DFT-HSE06 run on Al₃Pd₇ in C2/m, No. 12 (remark: doubtful: it includes the strain energy of another functional's geometry) finished: heat of formation = -0.94 eV atom⁻¹
sX-LDA run on ZnCd₂SeTe₂(010) slab in Cmc2₁, No. 36, 11.4 Å slab finished: CBM depth below vacuum = 4.15 eV
PET-OMat-S+D3(BJ) (machine-learned potential) run on In₆TeS₂Se₃ in P3m1, No. 156 finished: elastic constant C44 = 10.93 GPa, Poisson's ratio (Voigt–Reuss–Hill average) = 0.275
DFT-HSE06 run on PbCoCu₂Se₄ in Fmm2, No. 42 finished: calculated bandgap = 0.00 eV
DFT-r2SCAN run on Cu2HgGeSSe3 in Cm, (010) surface, 8.0 Å film finished: γ_surf = 0.45 J m-2
PET-OMAD-S (machine-learned potential) run on ordered In₀.₁₂₅Ga₀.₃₇₅Al₀.₅Sb₀.₅As₀.₅ in P1, No. 1 finished: polycrystalline longitudinal sound velocity = 4.470 km s⁻¹, v_t (polycrystal) = 2.511 km s⁻¹, Θ_D (elastic) = 279.4 K
DFT (LDA) run on In₂Mg in I4/mmm, No. 139, Cd dopant on a Mg site, site fraction 1/9 (remark: doubtful: it includes the strain energy of another functional's geometry) finished: substitution energy E_sub = 0.21 eV
DFT-r2SCAN run on ZnZr₂Mg₂, (001) thin film, with a thickness of about 10 Å, orientation given in the ordered crystal's own axes finished: electronic density of states near the Fermi level (within about 0.2 eV) = 0.690 states/eV per atom
DFT-r2SCAN run on Au₄Y(100) slab in C2/m, No. 12, 10.0 Å slab finished: electronic density of states near the Fermi level (within about 0.2 eV) = 0.381 states/eV per atom
DFT-HSE06 run on Co(0001) slab in P6/mmm, No. 191, 10.4 Å slab (remark: doubtful: it includes the strain energy of another functional's geometry) finished: γ_surf = 1.18 J m-2 [experiment: Co (phase not stated): mean surface energy = 2.282 J/m² (high temperature, printed temperature unit doubtful)]
r2SCAN+rVV10 run on MgCN2 in Pnma, S substituting for N (site 2 of 2), 1 in 16 finished: net spin magnetization integrated over the cell = 1 Bohr magnetons, maximum local spin moment = 0.168 Bohr magnetons
DFT-HSE06 run on PdYAs in P4/nmm, No. 129, P dopant on an As site, site fraction 1/8 finished: substitution energy E_sub = -0.01 eV
r2SCAN+D3(BJ) run on ordered BiSbSe₁.₅Te₁.₅ in C2/m, No. 12, neutral Te antisite on the Bi site, 30 atoms per supercell, pure elements as reference finished: formation energy E_f = 1.68 eV
PBEsol+D3(BJ) run on ordered GaAs₀.₁₂₅Sb₀.₈₇₅ in Amm2, No. 38, neutral interstitial As, 32-atom simulation cell (remark: doubtful: the moment doesn't fit the electron count, so bands are partly filled on this k-mesh) finished: net spin magnetization integrated over the cell = 0.656 Bohr magnetons, maximum local spin moment = 0.350 Bohr magnetons
DFT-PBEsol run on Nb3Ni5Sb5 in C2 finished: calculated direct gap E_g,dir = 0.633 eV
DFT-HSE06 run on tetragonal SrHfO3 in I4/mcm finished: calculated largest E_g near the Fermi energy = 5.639 eV, calculated HOMO-LUMO energy gap ΔE_HL = 5.639 eV [experiment: SrHfO3 (cubic perovskite, Pm-3m): band gap = 6.1 eV]